Calculated properties

- dangling bond of Ge3≡Ge• type near the Ge(001)/GeO₂ interface, 0.9 Å into the Ge from interface 1, total charge +1, reaction: Ge-H + H in a bond of the channel → bare Ge + H2: r²SCAN (remark: one path at one site in one model; an end point may not be fully relaxed; the path dips below its end; a lower spin state wasn't relaxed; not checked against measurements) ΔE of the final state (reference: dangling bond alone at q = 0, free H₂, one hole at the Ge VBM) 0.56 eV